First-principles data

compound & symmetry & system & method & remark & maximum directional κL at 600 K from the r2SCAN+U phonon Boltzmann transport equation [W/mK] & orientation-averaged κph at 600 K with all elements monoisotopic (Boltzmann transport, r2SCAN with a Hubbard U correction) [W/mK] & r2SCAN+U phonon thermal conductivity in the a direction at 600 K from Boltzmann transport theory [W/mK] & κ_lat,b (600 K, BTE, r²SCAN+U) [W/mK] & κph ∥ c (600 K, BTE, r2SCAN with Hubbard U) [W/mK] \\
\hline
MgCr2O4 & Fd-3m & temperature: 600 & r²SCAN+U & without scattering by spins & 24.11 & 24.42 & 24.11 & 24.11 & 24.11 \\